Simulation summary

BiSnAu2 (100) surface (space group Pmmn), 4.4-Å-thick slab
functional: BLYP
density of states within about 0.2 eV of the Fermi level: 0.431 states/eV per atom

Ge3C2 (space group Imm2), neutral C vacancy (site 2 of 2), 30-atom cell
functional: DFT-LDA
density of states within about 0.4 eV of the Fermi level: 0.144 states/eV per atom

Co3NiSi8 (space group P4/mmm), Mn substituting for Co (site 1 of 2), 1 in 12
functional: DFT (PBEsol)
density of states within about 0.4 eV of the Fermi level: 0.349 states/eV per atom

Al2Zr3 (space group P42/mnm)
functional: DFT-LDA
density of states within about 0.4 eV of the Fermi level: 1.050 states/eV per atom

HgCu2SiSe2Te2 (110) surface (space group Fmm2), 8.9-Å-thick slab
functional: DFT-LDA
remark: doubtful: it includes the strain energy of another functional's geometry
surface energy: 0.72 J/m²

NiFe3Si4 (space group R3), neutral Ni monovacancy (V_Ni), 32-atom simulation cell
functional: DFT (PBEsol)
density of states within about 0.4 eV of the Fermi level: 0.624 states/eV per atom
spin polarisation near the Fermi level: -29.05 %
net spin moment of the cell: 7.557 μB
largest spin moment on one atom: 1.023 μB

Ni5Pd2Co7 (space group P3m1)
functional: hybrid DFT (HSE06)
remark: doubtful: the run may have ended in a false, metastable or unconverged electronic or spin state
density of states within about 0.4 eV of the Fermi level: 0.339 states/eV per atom
spin polarisation near the Fermi level: -33.79 %
largest spin moment on one atom: 2.091 μB

Mo4S5Se2Te (space group Pm), sheet, 1 layer
functional: HISS
theoretical smallest direct gap: 2.167 eV
hole mass (harmonic mean over directions): 0.516 m_e

In6Ag3Sr2 (space group P-62m)
functional: PET-MAD-S 1.6 (machine-learned potential)
volume: 26.3 Å³ per atom

GaCd2AgSe4 (010) surface (space group Cm), 4.2-Å-thick slab
functional: SevenNet-0 (machine-learned potential)
surface energy: 0.17 J/m²

Ga4NiPd3 (space group R3), Ga-site Zn (Zn_Ga) (next to 6 Ga, 1 Ni and 6 Pd), x_Zn = 25%
functional: r2SCAN+rVV10
density of states within about 0.4 eV of the Fermi level: 0.406 states/eV per atom

La3Ni4Si2 (space group C2/m), (010) surface, 6.0 Å film
functional: DFT (r2SCAN)
work function: 3.23 eV

GaSe2 (space group P-1)
functional: HISS
mean electron mass: 0.32 electron masses

MgSc3Fe2 (space group P4/mmm), (101) surface, 11.9 Å film
functional: HSE12s
theoretical band gap: 0.00 eV

K3Cs3TeS2Se3 (space group R3)
functional: DFT (PBEsol)
mean electron mass: 0.40 electron masses

FeSnMgF6 (space group C2)
functional: PBEsol+DMFT
theoretical band gap: 4.41 eV

WTa2ZrC4, (11-20) surface slab, thickness: approx. 8 Å
functional: MS-PBEl
density of states within about 0.2 eV of the Fermi level: 0.421 states/eV per atom

Ca2MoO5 (space group C2)
functional: DFT-LDA
remark: doubtful: it includes the strain energy of another functional's geometry
energy of formation: -2.96 eV per atom

NaN3 (space group R-3m), (11-20) surface, 10.9 Å film
functional: HSE03
electron affinity: 1.07 eV

VK2Br6 (111) surface (space group Fm-3m), 17.6-Å-thick slab
functional: DFT (r2SCAN)
surface energy: 0.05 J/m²

Ti4Hf3C2N5 (space group R3m), Hf-site Zr (Zr_Hf) (site 2 of 3), x_Zr = 11.1%
functional: DFT-LDA
density of states within about 0.4 eV of the Fermi level: 0.337 states/eV per atom

NbMoW6 (space group Pmmm)
functional: hybrid DFT (HSE06)
theoretical band gap: 0.00 eV

ZrFeNiSi2 (space group I-4m2), (100) surface, 3.7 Å film
functional: hybrid DFT (HSE06)
theoretical band gap: 0.00 eV

Pt3YAs (100) surface (space group I4mm), 10.0-Å-thick slab
functional: DFT (r2SCAN)
surface energy: 1.46 J/m²